{"formula": "short-circuited Ru(0001)/wurtzite Al0.67Sc0.33N(0001)/Ru(0001) capacitor", "case": "8 cation planes thick, ordered alloy with zigzag chains of the rarer cation, hcp Ru strained to fit the film, abrupt single-domain model, with 1 N added for each outermost cation at its top interface", "xc": "LDA on r²SCAN+rVV10 geometries", "remark": "not checked against measurements; such voltages were far off in lab checks, mostly with the wrong sign", "built-in bias from the top-minus-bottom electron barrier difference at zero electric displacement [V]": 0.61}
{"formula": "tetragonal P4mm PbZr0.5Ti0.5O3(001) ferroelectric capacitor with Au(001) electrodes under short-circuit boundary conditions", "case": "16 cation planes thick, ending in (Zr,Ti)O2 below and PbO above, ordered alloy, fcc Au strained to fit the film, abrupt single-domain model", "xc": "PBEsol on r²SCAN+rVV10 geometries", "remark": "not checked against measurements; sensitive to the k-mesh; such voltages were far off in lab checks, mostly with the wrong sign", "built-in bias from the top-minus-bottom electron barrier difference at zero electric displacement [V]": 0.33}
{"formula": "a shorted capacitor of polar (Pca21) Hf0.5Zr0.5O2 (001) on Ti-ended TiN(111) and under RuAl(110)", "case": "8 cation planes thick, ordered alloy, rock-salt TiN and CsCl-type RuAl strained to fit the film, abrupt single-domain model, polarization counted from cubic fluorite", "xc": "TASK on r²SCAN+rVV10 geometries", "remark": "not checked against measurements; such voltages were far off in lab checks, mostly with the wrong sign", "built-in bias from the top-minus-bottom electron barrier difference at zero electric displacement [V]": 1.16}
{"formula": "orthorhombic (Pca2_1) Hf0.5Zr0.5O2(001) ferroelectric capacitor with W(110) electrodes at zero bias", "case": "8 cation planes thick, ordered alloy, bcc W strained to fit the film, abrupt single-domain model, polarization counted from cubic fluorite, with 1 O added for each outermost cation at its top interface", "xc": "TASK on r²SCAN+rVV10 geometries", "remark": "not checked against measurements; such voltages were far off in lab checks, mostly with the wrong sign", "built-in bias from the top-minus-bottom electron barrier difference at zero electric displacement [V]": 0.01}